[r2SCAN] Ba₂Mg₄In₃Ga in C222, #21, Sn at the In position (Sn_In) (5-fold site), sublattice concentration 1/9: substitution energy = -0.7 eV
[PBEsol+DMFT] Ba2TiNbO6 in Fm-3m: largest lasting magnetic moment of any d shell in the paramagnetic regime = 0.158 μ_B, largest unscreened (instantaneous) d-shell local moment = 1.424 μ_B